DFT results

When the reaction Al(CH3CH(CH2)CH3)3Cl* + Ti(CH3)Cl2* → Al(CH3CH(CH2)CH3)2Cl* + Ti(CH3CH(CH2)CH3)(CH3)Cl2* on Al-terminated γ-TiAl(110) is calculated with harmonic transition-state theory on r²SCAN+rVV10//rev-vdW-DF2 (remark: the same calculation in rev-vdW-DF2 missed its lab check on barriers; the slab's lower magnetic state isn't used), the log10(k_rev/s⁻¹) at 300 °C, per site at unit coverages is -1.4. We ran harmonic transition-state theory on r²SCAN+rVV10//rev-vdW-DF2 on the reaction Al(CH3CH(CH2)CH3)2(Me-amd)* → Al(CH3CH(CH2)CH3)2* + Me-amd* on Al/Co-terminated CoAl(110) (Me-amd: N,N'-dimethylacetamidinate) (remark: the same calculation in rev-vdW-DF2 missed its lab check on barriers; the slab's lower magnetic state isn't used) and found that its log10(k_rev/s⁻¹) at 300 °C, per site at unit coverages is 6.5 and its base-10 logarithm of the reactive sticking coefficient at 300 °C is 0.0. When the reaction MoHCp2* → MoH(Cp)* + (Cp)* on Si-terminated tetragonal MoSi2(112) is calculated with harmonic transition-state theory on rev-vdW-DF2 (remark: this method missed its lab check on barriers; the surface itself rearranges), the log10(k_rev/s⁻¹) at 300 °C, per site at unit coverages is -6.7. We ran harmonic transition-state theory on optB88-vdW//rev-vdW-DF2 on TaCl5* + AlH3* → AlH3Cl* + TaCl4* on Al3Ta(110) (Al termination) (remark: the same calculation in rev-vdW-DF2 missed its lab check on barriers; the program warned about an electronic state) and found that its log10(k_rev/s⁻¹) at 300 °C, per site at unit coverages is 0.1. We ran harmonic transition-state theory on r²SCAN+rVV10//rev-vdW-DF2 on BBB* → B2* + B* on the Si-terminated NbSi2(10-12) surface (remark: the same calculation in rev-vdW-DF2 missed its lab check on barriers; the saddle has no imaginary mode on a rigid slab; the surface itself rearranges) and found that its log10(k_rev/s⁻¹) at 300 °C, per site at unit coverages is 8.3. We ran harmonic transition-state theory on optB88-vdW//rev-vdW-DF2 on the dissociation of SiH3N(C(CH3)(NCH3))(CH3)* into SiH2N(C(CH3)(NCH3))(CH3)* and H* on Co(0001) (remark: the same calculation in rev-vdW-DF2 missed its lab check on barriers; it probably has a faster way to split; only an estimate, as no saddle converged; a reactant or product has no intact minimum) and found that its log10(k_rev/s⁻¹) at 300 °C, per site at unit coverages is -5.9. When SiH3* → SiH2* + H* on Ni(111) is calculated with harmonic transition-state theory on RPBE//rev-vdW-DF2, the log10(k_rev/s⁻¹) at 300 °C, per site at unit coverages is 10.8. We ran harmonic transition-state theory on optB88-vdW//rev-vdW-DF2 on AlH2I* → AlH2* + I* on Mo(110) (remark: the same calculation in rev-vdW-DF2 missed its lab check on barriers) and found that its log10(k_rev/s⁻¹) at 300 °C, per site at unit coverages is 9.8 and its base-10 logarithm of the reactive sticking coefficient at 300 °C is 0.0. We ran harmonic transition-state theory on optB88-vdW//rev-vdW-DF2 on AlH2Cl* dissociation to AlHCl* + H* on the RhAl(110) surface exposing both Al and Rh (remark: the same calculation in rev-vdW-DF2 missed its lab check on barriers; a bond is so stretched that an adsorbate may be little more than its pieces; an earlier saddle may be higher) and found that its log10(k_rev/s⁻¹) at 300 °C, per site at unit coverages is 11.8. We ran harmonic transition-state theory on rev-vdW-DF2 on the Ir(C2H5)(CO)3* fragmentation step giving Ir(CO)3* + C2H5* on an Ir(111) slab (remark: this method missed its lab check on barriers; the barrier may be far too high, as the path may not begin at the reactant's lowest pose) and found that its log10(k_rev/s⁻¹) at 300 °C, per site at unit coverages is 0.4. We ran harmonic transition-state theory on optB88-vdW//rev-vdW-DF2 on the reaction CHC(CH)N* → CHCCH* + N* on Si-terminated CoSi2(111) precovered with 16.1 Si per nm² (1.12 nm² cell) (remark: the same calculation in rev-vdW-DF2 missed its lab check on clean surfaces' barriers; the surface itself rearranges; the products may have a lower form, or attract) and found that its log10(k_rev/s⁻¹) at 300 °C, per site at unit coverages is 1.2. We ran harmonic transition-state theory on RPBE//rev-vdW-DF2 on the reaction Ru(acac)3* + H* → Ru(acac)2* + Hacac* on Ru(0001) (Hacac: acetylacetone (enol), acac: acetylacetonate) (remark: only an estimate, as no saddle converged) and found that its log10(k_rev/s⁻¹) at 300 °C, per site at unit coverages is 5.8. We ran harmonic transition-state theory on rev-vdW-DF2 on the reaction Mo(NH)* → MoN* + H* on Mo/N-terminated β-Mo2N(001) (remark: this method missed its lab check on barriers) and found that its log10(k_rev/s⁻¹) at 300 °C, per site at unit coverages is 3.3. We ran harmonic transition-state theory on RPBE//rev-vdW-DF2 on the decomposition of surface-bound SiH3CH3 to surface-bound CH3 and SiH3 on silicon-terminated tetragonal WSi2(112) and found that its log10(k_rev/s⁻¹) at 300 °C, per site at unit coverages is -11.2 and its base-10 logarithm of the reactive sticking coefficient at 300 °C is -17.6. We ran harmonic transition-state theory on RPBE//rev-vdW-DF2 on the reaction Co(iPr-dad)2* → Co(CH3CH(CH3)NCHCNCH(CH3)CH3)(iPr-dad)* + H* on Co/Si-terminated CoSi(100) (iPr-dad: 1,4-diisopropyl-1,4-diazabutadiene) and found that its log10(k_rev/s⁻¹) at 300 °C, per site at unit coverages is -0.3 and its base-10 logarithm of the reactive sticking coefficient at 300 °C is -16.6. We ran harmonic transition-state theory on RPBE//rev-vdW-DF2 on the reaction Hacac* → acac* + H* on Al-terminated θ-CuAl2(001) (Hacac: acetylacetone (enol), acac: acetylacetonate) (remark: the surface itself rearranges) and found that its log10(k_rev/s⁻¹) at 300 °C, per site at unit coverages is 3.1. When AlClI3* dissociation to AlClI2* + I* on the NiAl(110) surface exposing both Al and Ni is calculated with harmonic transition-state theory on optB88-vdW//rev-vdW-DF2 (remark: the same calculation in rev-vdW-DF2 missed its lab check on barriers; a pose with a barely broken bond is lower; the saddle has no imaginary mode on a rigid slab), the log10(k_rev/s⁻¹) at 300 °C, per site at unit coverages is 11.2. When the reaction TiCpCl3* + H* → TiCpCl2* + HCl* on Si-terminated C49-TiSi2(021) (axes a < c < b) is calculated with harmonic transition-state theory on optB88-vdW//rev-vdW-DF2 (remark: the same calculation in rev-vdW-DF2 missed its lab check on barriers; the surface itself rearranges; only an estimate, as no saddle converged), the log10(k_rev/s⁻¹) at 300 °C, per site at unit coverages is 2.6. When the decomposition of surface-bound SiH4 to surface-bound SiH3 and H on Rh(111) with 4.0 coadsorbed Cl atoms per nm² (1.01 nm² cell) is calculated with harmonic transition-state theory on RPBE//rev-vdW-DF2 (remark: an adsorbed state may be short-lived; no saddle was found on the path; further bonds break past the saddle), the log10(k_rev/s⁻¹) at 300 °C, per site at unit coverages is 1.0. We ran harmonic transition-state theory on RPBE//rev-vdW-DF2 on the reaction cyclo[CH(SiCl3)CHCHCHCH]* → (Cp)* + SiCl3* on Si-terminated TiSi(210) (axes b < c < a) and found that its log10(k_rev/s⁻¹) at 300 °C, per site at unit coverages is -8.9 and its base-10 logarithm of the reactive sticking coefficient at 300 °C is -18.5. When Ti(CH3)Cl2(ads) → TiCl2(ads) + CH3(ads) on Al3Ti(110) with Al termination is calculated with harmonic transition-state theory on r²SCAN+rVV10//rev-vdW-DF2 (remark: the same calculation in rev-vdW-DF2 missed its lab check on barriers), the log10(k_rev/s⁻¹) at 300 °C, per site at unit coverages is 10.2. We ran harmonic transition-state theory on rev-vdW-DF2 on the reaction BBB* → B2* + B* on Al/Sc-terminated Al3Sc(111) (remark: this method missed its lab check on barriers; the surface itself rearranges; an adsorbed atom has sunk below the surface) and found that its log10(k_rev/s⁻¹) at 300 °C, per site at unit coverages is -2.7. When the reaction cyclo[C(CCH2)CCHCHCH]* → cyclo[C(C)CCHCHCH]* + CH2* on Ni/Si-terminated NiSi(111) is calculated with harmonic transition-state theory on rev-vdW-DF2 (remark: this method missed its lab check on barriers; the surface itself rearranges; the barrier may be too low, as DFT didn't follow the whole path), the log10(k_rev/s⁻¹) at 300 °C, per site at unit coverages is 1.0. When bond cleavage in Ta(NH3)F5* yielding Ta(NH2)F5* + H* on ε-TaN(10-11) terminated by N atoms is calculated with harmonic transition-state theory on rev-vdW-DF2 (remark: this method missed its lab check on barriers; a bond is so stretched that an adsorbate may be little more than its pieces; the barrier may be far too high, as the path may not begin at the reactant's lowest pose), the log10(k_rev/s⁻¹) at 300 °C, per site at unit coverages is -4.6. We ran harmonic transition-state theory on r²SCAN+rVV10//rev-vdW-DF2 on CHNH2* dissociation to CHNH* + H* on the HfN(100) surface exposing both Hf and N (remark: the same calculation in rev-vdW-DF2 missed its lab check on barriers; the program warned about an electronic state) and found that its log10(k_rev/s⁻¹) at 300 °C, per site at unit coverages is -2.1. When the reaction CH3N(CH3)CH2C(CH3)(O)O* → CH3N(CH3)CH2C(CH3)O* + O* on Cu(111) is calculated with harmonic transition-state theory on RPBE//rev-vdW-DF2 (remark: a lower minimum than the products' lies just after the saddle), the log10(k_rev/s⁻¹) at 300 °C, per site at unit coverages is 10.2. We ran harmonic transition-state theory on r²SCAN+rVV10//rev-vdW-DF2 on CH2NH* → CHNH* + H* on the Si-terminated TaSi2(10-12) surface (remark: the same calculation in rev-vdW-DF2 missed its lab check on barriers) and found that its log10(k_rev/s⁻¹) at 300 °C, per site at unit coverages is 6.3 and its base-10 logarithm of the reactive sticking coefficient at 300 °C is 0.0.